Task: estimate the revPBE+D3(BJ) result for cubic Ca₄SO₃ (space group Pm-3m, No. 221) (remark: doubtful: the cell and its end members may not have kept one structure).
Answer: CaO–CaS mixing energy (Fm-3m endmembers as reference) 243.8 meV atom⁻¹